Calculated properties

| Crystal | Case | Method | Remark | Mean Si–Si distance (defect Si to 4 neighbours) [Å] |
|---|---|---|---|---|
| 4H-SiC | C-site Cl neighboring Si on the C site, 4H polytype, charge +1, Cs symmetry | RPBE at r2SCAN's lattice | the structure may be metastable in r2SCAN | 2.147 |